{"compound": "(110) face of InAs with no preadsorbed species", "system": "etch step *InCl + HCl(g) → *InCl-Cl + H (on 1 As), where Cl is shared with In (HCl splitting its H-Cl bond; once the site has reacted with 1 HCl), 1.57 nm² cell", "method": "HSE06-D3(BJ)//r²SCAN+rVV10", "remark": "not checked against measurements; a barrierless path may exist; the molecule first splits at other atoms", "reaction barrier with an intermediate as the reference [eV]": 0.83, "ΔE‡ measured from the separated reactants [eV]": -0.31, "Ea,rev (from an intermediate) [eV]": 0.60}
{"compound": "hydroxylated α-Al2O3(0001), with 15.3 bridging OH per nm²", "system": "reaction O-AlH2(NMe3)* + H2O → O-AlH(OH)(NMe3)* + H2 (co-reactant's ligand exchange; following O-H* + AlH3(NMe3) → O-AlH2(NMe3)* + H2; the grafted Al is bonded to one O and one OH of the surface), 1.37 nm² cell", "method": "HSE06-D3(BJ)//r²SCAN+rVV10", "remark": "r2SCAN+rVV10 missed its lab check on barriers", "activation energy Ea measured from the adsorbed state [eV]": 0.56, "E(TS) − E(separated reactants) [eV]": -0.09, "reverse activation energy relative to the adsorbed products [eV]": 1.10}
{"compound": "H-covered Si(001)-2×1", "system": "reaction SiCl4(g) + H* → SiCl3* + HCl(g) (exchange with a surface group; the two bonds swap partners) at a surface Si atom, 2.36 nm² cell", "method": "ωB97M-V//r²SCAN+rVV10 with a CCSD(T) cluster correction", "remark": "not checked against measurements", "Ea from the adsorbed state [eV]": 2.24, "apparent barrier referenced to separated reactants [eV]": 1.87, "reverse activation energy from the adsorbed products [eV]": 1.67, "overall reaction barrier, maximum energy rise from any state to a subsequent state, including product desorption [eV]": 2.24}
{"compound": "β-Si3N4(0001) with 6.0 NH2 and 6.0 NH per nm²", "system": "etch step (*N)SiF3 + CHF3(g) → *N(CHF2) + SiF4(g) (CHF3 breaking the last Si-N back bond; once the site has reacted with 2 HF), 1.50 nm² cell", "method": "rev-vdW-DF2//r²SCAN+rVV10", "remark": "r2SCAN+rVV10 missed its lab check on barriers", "Ea (from the adsorbed state) [eV]": 3.08, "ΔE‡ measured from the separated reactants [eV]": 2.75, "reverse activation energy relative to the adsorbed products [eV]": 3.49, "effective barrier (largest energy rise from an earlier to a later state along the pathway, including desorption) [eV]": 3.08}
{"compound": "(101) surface of α-cristobalite SiO2 with 4.9 Q³ silanols per nm²", "system": "reaction O-AlEt2* + H2 → O-AlHEt* + C2H6 (co-reactant's ligand exchange; following O-H* + AlEt3 → O-AlEt2* + C2H6; the grafted Al is bonded to one O and one OH of the surface), 1.63 nm² cell", "method": "r²SCAN+rVV10", "remark": "this method missed its lab check on barriers", "activation energy Ea measured from the adsorbed state [eV]": 1.56, "E(TS) − E(separated reactants) [eV]": 1.49, "reverse activation energy relative to the adsorbed products [eV]": 1.36}
{"compound": "otherwise clean AlN(10-10) surface", "system": "reaction C2H5* + H* → C2H6(g) (recombinative desorption) at two top atoms that face each other across a trough (Al-C2H5 and N-H), 1.23 nm² cell", "method": "r²SCAN+rVV10", "remark": "this method missed its lab check on barriers; the saddle covers only part of the step", "forward barrier relative to the initial state of the path [eV]": 1.16, "effective barrier with desorption included (largest climb from any state to a later one along the reaction path) [eV]": 1.21}
{"compound": "otherwise unpassivated Ge(001)-(2×1)", "system": "reaction GeCl3* → GeCl2* + Cl* (decomposition of an adsorbed fragment; the group's Cl moves to a surface Ge atom that is two bonds from its site, and its Ge atom bonds to a surface Ge atom that is two bonds from its site) at the two atoms of one dimer (Ge-GeCl3 and Ge-Cl), 2.56 nm² cell", "method": "r²SCAN+rVV10", "remark": "this method missed its lab check on barriers; a higher saddle may lie on the way; a state with two lone dangling bonds may have a lower, spin-polarized form; other bonds change too", "energy barrier [eV]": 0.89, "activation energy for the back reaction [eV]": 1.02}
{"compound": "amorphous HfSiO4", "system": "reaction Hf-O + HBr → Hf-Br + H-O of one molecule with one Hf-O bond, at one 2.11 Å bond picked as typical, with the attacked Hf bonded to 6 O, and the leaving O to 1 Si and 2 Hf at angles of 92° and 135° to the bond", "method": "r²SCAN on r²SCAN+rVV10 geometries", "remark": "barely checked against measurements; a learned potential made the glass; probably about 0.2 eV too low, to judge by coupled cluster on molecules; the search is unsure in glasses with a metal; next to no barrier is left with zero-point energy; the attacked bond doesn't fully break", "energy barrier relative to the most stable pre-reaction complex at the bond [eV]": 0.04}
{"compound": "bare (-111) surface of monoclinic HfO2", "system": "reaction H2 → H* + H* (dissociative adsorption), 1.31 nm² cell", "method": "HSE06-D3(BJ)//r²SCAN+rVV10", "remark": "r2SCAN+rVV10 missed its lab check on barriers", "activation energy Ea measured from the adsorbed state [eV]": 0.72, "E(TS) − E(separated reactants) [eV]": 0.51, "backward energy barrier [eV]": 0.43, "largest energy rise from any state to any later state along the reaction coordinate [eV]": 0.72}
{"compound": "bare zinc-blende ZnS(110)", "system": "etch step *SH + *SH → *S + H2S(g) (H2S forming from SH and a neighbouring SH; once the site has reacted with 2 HBr), 1.22 nm² cell", "method": "ωB97M-V//r²SCAN+rVV10", "remark": "not checked against measurements; the initial surface may have a lower form", "reaction barrier [eV]": 1.11, "reverse activation energy from the adsorbed products [eV]": 1.04}
{"compound": "H-covered InN(0001)-2×2 with N adatoms", "system": "reaction GeH4(g) + H* → GeH3* + H2(g) (exchange with a surface group; the molecule's H atom bonds to the surface group's H atom, and the rest of the molecule stays on the surface) at a surface N adatom, 1.30 nm² cell", "method": "HSE06-D3(BJ)//r²SCAN+rVV10", "remark": "not checked against measurements", "activation energy (largest minimum-to-saddle rise) [eV]": 1.59, "apparent barrier referenced to separated reactants [eV]": 1.11, "Ea,rev (from an intermediate) [eV]": 2.33, "overall reaction barrier, maximum energy rise from any state to a subsequent state, including product desorption [eV]": 1.59}
{"compound": "hydroxyl-terminated β-Ga2O3(010), 5.8 terminal OH and 5.8 bridging OH per nm²", "system": "reaction O-H* + Ga(tBu)3 → O-Ga(tBu)2* + isobutane (first ligand exchange), 1.37 nm² cell", "method": "HSE06-D3(BJ)//r²SCAN+rVV10", "remark": "r2SCAN+rVV10 missed its lab check on barriers; a lower path may exist", "Ea from the adsorbed state [eV]": 1.05, "apparent barrier referenced to separated reactants [eV]": -0.08, "reverse activation energy from the adsorbed products [eV]": 2.39, "overall reaction barrier, maximum energy rise from any state to a subsequent state, including product desorption [eV]": 1.05}